Computed values

Q: What does Boltzmann equation in PET-OMat, on a structure that the potential relaxed and DFT didn't give for NaFePt₂O₆ in C2/m (temperature: 300)?
A: The mean LTC at 300 K (phonon Boltzmann equation, machine-learned force field) is 7.88 W/m·K, the MLIP-BTE lattice thermal conductivity κL in the best-conducting direction at 300 K is 12.08 W/m·K, the lowest principal lattice thermal conductivity (LTC) at 300 K from a phonon BTE calculation with a machine learning potential (MLP) is 0.47 W/m·K, the ratio of maximum to minimum directional lattice thermal conductivity at 300 K from the Boltzmann transport equation with a machine learning interatomic potential is 25.49, the isotopically pure mean κL at 300 K (MLIP, BTE) is 7.91 W/m·K and the mean relative phonon linewidth at 300 K (BTE, machine-learning potential) is 2.82 %.

Task: estimate the r²SCAN+U result for Ca₂FeOsO₆ in R32.
Answer: average volume per atom 11.5 Å3/atom

Q: What does DFT-PBEsol give for the (111) surface of Ba2HfNbO6 in Fm-3m?
A: The work function is 3.33 eV.

Task: estimate the DFT-r2SCAN result for BaSrV₂O₆ in P6₃/mmc.
Answer: reflectance difference between polarizations at 633 nm 1 points, mean interband contribution to Im ε between 800 and 2500 nm 7.0, ⟨σ_abs⟩/V over the 700–1350 nm band for a small sphere in H₂O 16.9 μm² per μm³ and ⟨σ_abs⟩/V over the 400–700 nm band for a small sphere in H₂O 2.2 μm² per μm³